Formula, Space group, Method, Remark, Result
P-3m1 MgCl2(0001) on R-3 SbI3(0001), -, r2SCAN+rVV10 with HSE06 band edges, -, VBO (MgCl2 relative to SbI3) -2.75 eV; CBO (MgCl2 relative to SbI3) 2.06 eV
BaSe(100) [Fm-3m]/MnF2(110) [P42/mnm] interface, -, r2SCAN+rVV10 with HSE06 band edges, -, VBO (BaSe relative to MnF2) 1.58 eV; CBO (BaSe relative to MnF2) -0.573 eV
Ta2FeCoSb2, No. 115, r2SCAN, -, D_calc 11.51 g cm⁻³; decomposition energy (negative if stable) 112 meV atom⁻¹; cohesive energy 5.20 eV/atom; density of states at the Fermi energy 0.61 per eV per atom
Ca3Pt/a-HfO2, -, r2SCAN, a learned potential made the glass; this method failed a lab check: effective work function on HfO₂, "effective gate work function φ_m,eff 3.30 eV"